Compound, Space group, Functional, Net magnetic moment [μB/atom]
Sc5Ga2As, "Amm2, no. 38", DFT-r2SCAN, 0.00
NiSnF4, "P-1, no. 2", r²SCAN+U, 0.00
Mg2Co3Ni, "R-3m, no. 166", DFT-r2SCAN, 0.87
Cs2PtF5, "P4/mmm, no. 123", DFT-r2SCAN, 0.00
NiPtIrO6, "P-31c, no. 163", r²SCAN+U, 0.11
Tl3MnSb2S6, "P-1, no. 2", DFT-r2SCAN, 0.00
V4ZnAlN2, P-6m2, DFT-r2SCAN, 0.00
VCuSi, Pnma, DFT-r2SCAN, 0.00
Sr2YUO6, "P21/c, no. 14", r²SCAN+U, 0.10
VIr4Ga3, "I4/mmm, no. 139", DFT-r2SCAN, 0.02
CrRuO4, Cmmm, r²SCAN+U, 0.03
Lu2CuGe4O12, "P-1, no. 2", r²SCAN+U, 0.05